{"formula": "Nb2MoReSeS7", "case": "sheet", "xc": "DFT (PBEsol)", "remark": "doubtful", "vacuum work function [eV]": 5.44}
{"formula": "MgZr", "sg": "R-3m", "xc": "DFT (PBEsol)", "mean atomic volume [Å3/atom]": 21.7}
{"formula": "Pt₃SSe₇Ti", "sg": "Pm", "xc": "r²SCAN+D3(BJ)", "minimum distance from Se to its nearest neighbors [Å]": 2.487, "distance from Se to its farthest first-shell neighbor [Å]": 2.729}
{"formula": "Ge2InGaTe5", "sg": "P3m1", "case": "at 2 GPa", "xc": "r2SCAN meta-GGA", "D(E_F) [states/eV per atom]": 0.299}
{"formula": "WTiO4", "sg": "P-421m", "case": "+1.5% biaxial strain in the (001) plane", "xc": "CHGNet 0.3.0 (machine-learned potential)", "remark": "doubtful: it relaxed to a cell whose proportions differ from the given one's by over 8%", "mean atomic volume [Å3/atom]": 11.7}
{"formula": "HgS₂Zn", "sg": "P3m1", "case": "-3.6% isotropic strain within the (0001) plane", "xc": "PBE+U", "mean atomic volume [Å3/atom]": 22.4}
{"formula": "TaMoTe4", "sg": "P-3m1", "xc": "r²SCAN+rVV10", "remark": "doubtful", "DOS near E_F (about ±0.4 eV) [states/eV per atom]": 0.395}
{"formula": "Ba₂O₆TiZr", "sg": "P4/mmm", "case": "uniaxial strain ε = -1% along [001]", "xc": "DFT (PBE)", "mean atomic volume [Å3/atom]": 14.0}